{"formula": "BaIn2O4", "sg": "P21/m", "case": "interstitial O", "xc": "r²SCAN with HSE06 band edges", "transition level above valence band (+2/+1) [eV]": 0.71, "transition level below conduction band (+2/+1) [eV]": 2.99, "transition level above valence band (+1/0) [eV]": 0.74, "transition level below conduction band (+1/0) [eV]": 2.96, "transition level above valence band (0/-1) [eV]": 2.24, "transition level below conduction band (0/-1) [eV]": 1.46}
{"formula": "hafnium zirconium oxide (HfZrO4)", "sg": "Pc", "case": "tungsten-vacancy pair (W_Hf–V_Zr), an ordered alloy", "xc": "hybrid DFT (HSE06)", "remark": "a level of W_Hf–v_Zr may be missing", "net spin moment (charge 0) [μB]": 0, "net spin moment (charge -2) [μB]": 0, "net spin moment (charge -3) [μB]": 1, "net spin moment (charge -4) [μB]": 2}
{"formula": "CaZn2In intermetallic", "sg": "Pmma", "case": "(001) facet, top layer In, then Ca", "xc": "DFT (r2SCAN)", "work function [eV]": 3.68}
{"formula": "SrPtIn4 intermetallic", "sg": "Cmcm", "case": "(100) facet, top layer SrPtIn4, then SrPtIn4", "xc": "DFT (r2SCAN)", "tensile surface stress averaged over directions [N/m]": 1.3}